Simulation summary

compound	space group	case	theory	remark	result
Ga5P4Sb	I-4m2	on the lattice of Ga5As4Sb	HSE06	-	theoretical lowest direct band-gap energy E$_{dir}$ 0.964 eV
BeHgZnS$_3$	Imm2, orthorhombic	-1.5% biaxial strain in the (100) plane	HSE06	-	theoretical lowest direct band-gap energy E$_{dir}$ 2.363 eV
Rb$_2$InScS$_4$	P$\bar{3}$m1, trigonal	-	WC	-	electron effective mass 0.91 mₑ
BeCdO$_2$	I$\bar{4}$2d, tetragonal	at 12 GPa	PBEsol+D3(BJ)-ATM	-	mean atomic volume 9 Å³/atom
Sr$_2$CuZn	R3m, rhombohedral	-	PBEsol	-	minimum optical phonon frequency ω$_{min}$ at the Γ point (imaginary modes negative) 69.10 cm^-1; basal-plane ρ$_e$-ph at 300 K 15.22 micro-ohm cm; ρ$_c$ (phonon-limited, 300 K) 14.82 micro-ohm cm; total EPC strength λ 0.227; electron mean free path at 300 K 12.03 nm
Ca$_2$YMg$_3$	P4/mmm, tetragonal	-	r2SCAN	-	mass density 2.228 g/cm3; average nearest-neighbour interatomic distance 3.374 Å; cell parameter a 3.883 Å; length of lattice vector c 11.96 Å; mean distance between the Mg site and its first-shell neighbors 3.561 Å
MgCd$_4$Te$_2$S$_3$	Cm, monoclinic	-	BEEF-vdW	-	mean atomic volume 30 Å³/atom
MoNiAl$_2$	Fm$\bar{3}$m, cubic	+3% biaxial strain in the (001) plane	LDA	without LO-TO splitting	highest optical phonon frequency at Γ 327 cm^-1
TaMoSiC$_3$	P3m1, trigonal	-	TM	-	electronic density of states near the Fermi level (within about 0.2 eV) 0.503 states/eV per atom
BaCd$_2$AgGe	I4mm, tetragonal	-	BEEF-vdW	-	electronic density of states near the Fermi level (within about 0.2 eV) 0.376 states/eV per atom
ordered HgSe$_{0.125}$Te$_{0.875}$	P$\bar{4}$2m, tetragonal	-	N12	-	mean atomic volume 35 Å³/atom
Li4Sr3SnSiN6	Cm	-	r²SCAN+rVV10	doubtful	directionally averaged hole effective mass (harmonic mean) 1.164 mₑ
Eu3Mg2Cu2P4	P-3m1	-	HSE06	-	isotropic shear modulus μ (Hill approximation) 48.27 GPa; Hill-averaged Young's modulus 115.5 GPa; C$_{11}$ 140.8 GPa; C$_{12}$ 36.86 GPa; C$_{13}$ 30.82 GPa; C$_{33}$ 100.7 GPa
cubic MnZrF6	Fm-3m	+1% biaxial strain in the (001) plane, other dimensions held	HSE06	-	theoretical bandgap energy 5.8 eV
CaInCl$_3$	Cmcm, orthorhombic	-	MACE-MPA-0 (machine-learned potential)	-	bulk modulus K 16 GPa
YCuAg$_3$Zn$_2$	Fmm2, orthorhombic	-	AM05	doubtful: it includes the strain energy of another functional's geometry	formation enthalpy -0.2 eV per atom